Calculated properties

According to r²SCAN ΔSCF on r²SCAN+rVV10 geometries, a surface Ru atom (bonded to 9 Ru, and to S of the adsorbate; 0.1 Å above the adsorbate-free surface's top heavy atom) beside intact adsorbed SO2 on bare (0001)-oriented ruthenium surface (at a coverage of 0.99/nm²) has a Ru 3d5/2 core-level binding energy (CLBE, Fermi-level reference, aligned to one measured peak) of 279.58 eV, a Ru 3d5/2 chemical shift referenced to the substrate's own Ru 3d5/2 line of -0.41 eV, a ΔBE_initial(Ru 3d5/2) vs. substrate peak of -0.43 eV and a relaxation contribution to the Ru 3d5/2 chemical shift with respect to the substrate peak of 0.02 eV.
At the r²SCAN ΔSCF on r²SCAN+rVV10 geometries level, a surface Ru atom (bonded to 6 Al and 4 Ru, and to C and Ga of the adsorbate; 0.2 Å above the adsorbate-free surface's top heavy atom) beside intact adsorbed GaEt3 on clean (110) surface of RuAl (at a coverage of 1.00/nm²) (remark: its lab check passed, but had no case like this; partly dissociated, with a bond stretched by over 18%; its calibration, in a metal, may not carry over; at best metastable, as a reacted form is lower) shows a Ru 3d5/2 core-level binding energy (CLBE, Fermi-level reference, aligned to one measured peak) of 278.93 eV.